RPBE ΔSCF on r2SCAN+rVV10 geometries predicts that a surface Pt atom (bonded to 9 Pt, and to O of the adsorbate; level with the adsorbate-free surface's top heavy atom) beside intact adsorbed MeOH on bare Pt(111) (coverage 0.94 per nm²) has a Pt 4f7/2 BE (vs. EF, one-point calibration to experiment) of 70.94 eV and a Pt 4f7/2 relative binding energy (substrate line set to zero) of -0.12 eV.